First-principles data

| Formula | Symmetry | Functional | Enthalpy of formation [eV/atom] |
|---|---|---|---|
| WSTe | #6 | PBE+D3(BJ) | -0.4 |